Computed values

formula; symmetry; method; result
InGa3TiSb5; R3m, No. 160; r2SCAN; "density ρ 5.310 g/cc; mean nearest-neighbour distance 2.689 angstrom; lattice constant a 4.396 angstrom; cell parameter along the c axis 54.96 angstrom; average of the 4 shortest interatomic distances from the Ti site 2.738 angstrom"
TaCo2B4; Immm; optB88-vdW; DOS within ~0.2 eV of E_F 0.294 states/eV per atom